DFT results

crystal	symmetry	case	method	remark	theoretical band gap [eV]
Ni2ZrSi6	Immm, No. 71	-	HSE06	-	0.00
Cd2Zn3S5	C2	(100) surface, 13.2 Å film	HISS	-	2.60
Sn2AgRh2	P4/mbm, No. 127	-	HSE06	-	0.00
MgZrCo	Cmcm	-	HSE06	-	0.00
IrTiP (10-10) surface	P-62m, No. 189	21.5 Å slab	HSE06	-	0.00
Ba2CdAsBi (110) surface	Cmc21, No. 36	9.1 Å slab	HISS	-	1.07
MnMgTe2	P-4m2, No. 115	-	r2SCAN	not the ground state	1.53
ordered Zr0.5Ti0.5Si2 (010) surface	P-1, No. 2	5.0 Å slab	r2SCAN	-	0.00